Simulation summary

crystal & symmetry & case & functional & result \\
\hline
rhombohedral GeBi$_{2}$Te$_{4}$ & R$\bar{3}$m, rhombohedral & - & r²SCAN+rVV10 & lowest zone-center optical phonon frequency (negative if imaginary) 29.78 cm⁻¹ \\
tetragonal Ti$_{2}$Pt$_{2}$TlSb & I$\bar{4}$2d, tetragonal & - & r²SCAN & lowest zone-center optical phonon frequency (negative if imaginary) 65.85 cm⁻¹; orientation-averaged phonon thermal conductivity at 300 K 8.291 W/m-K; basal-plane (⊥ c) lattice thermal conductivity at T = 300 K 8.367 W/m-K; c-axis κ$_{lat}$ at 300 K 8.141 W/m-K; lattice thermal conductivity (κ$_{xx}$ + κ$_{yy}$ + κ$_{zz}$)/3 at 300 K with one isotope per element 8.376 W/m-K \\
tetragonal YHf$_{2}$N$_{3}$ & I4/mmm, tetragonal & - & HSE & lowest zone-center optical phonon frequency (negative if imaginary) 133.8 cm⁻¹ \\
rhombohedral NaLaTe$_{2}$ & R$\bar{3}$m, rhombohedral & - & optB88-vdW & lowest zone-center optical phonon frequency (negative if imaginary) 91.57 cm⁻¹ \\
KTlInNbTe4 & I222 & - & r²SCAN & lowest zone-center optical phonon frequency (negative if imaginary) 21.71 cm⁻¹ \\
tetragonal Sr$_{2}$SeH$_{2}$ & I4/mmm, tetragonal & - & LDA & lowest zone-center optical phonon frequency (negative if imaginary) 104.4 cm⁻¹ \\
rhombohedral Sc$_{2}$SnSb & R$\bar{3}$m, rhombohedral & - & GGA-PBEsol & lowest zone-center optical phonon frequency (negative if imaginary) 107.6 cm⁻¹ \\
GeSi7 & Pmm2 & - & r²SCAN & lowest zone-center optical phonon frequency (negative if imaginary) 112.4 cm⁻¹; orientation-averaged phonon thermal conductivity at 300 K 65.26 W/m-K; lattice thermal conductivity (κ$_{xx}$ + κ$_{yy}$ + κ$_{zz}$)/3 at 300 K with one isotope per element 72.09 W/m-K \\
rock-salt cadmium(II) sulfide & - & +3% uniaxial strain parallel to [001] & vdW-DF-C09 & lowest zone-center optical phonon frequency (negative if imaginary) 78.44 cm⁻¹ \\
monoclinic Zr$_{2}$VCN$_{2}$ & Cm, monoclinic & - & GGA-PBEsol & lowest zone-center optical phonon frequency (negative if imaginary) 149.2 cm⁻¹ \\
rhombohedral MgSnTe$_{2}$ & R$\bar{3}$m, rhombohedral & at 1.5 gigapascals & PET-OMAD-S (machine-learned potential) & lowest zone-center optical phonon frequency (negative if imaginary) 51.24 cm⁻¹ \\
Mn2FeAl3 & P4/mmm & - & SevenNet-0 (machine-learned potential) & lowest zone-center optical phonon frequency (negative if imaginary) 127.3 cm⁻¹ \\